| formula | symmetry | theory | remark | result |
|---|---|---|---|---|
| LiIBr2 | P63/mmc | BEEF-vdW | without LO-TO splitting | maximum zone-center phonon frequency (no LO-TO splitting) 408 cm-1 |
| TaWV2Ge2 | P4mm | DFT-PBEsol | - | electronic DOS in a window of about ±0.4 eV centered on the Fermi energy 0.674 states/eV per atom; max. Γ phonon freq. (computed cell) 330.2 cm-1 |